{"formula": "gaseous PtF5", "case": "name: platinum pentafluoride", "xc": "ωB97X-D3(BJ)", "minimum Pt–F distance between central atom and ligand [Å]": 1.844, "maximum centre-to-ligand Pt–F distance [Å]": 1.858, "minimum bond angle θ(F–Pt–F) [°]": 90, "max. bond angle F-Pt-F [°]": 176}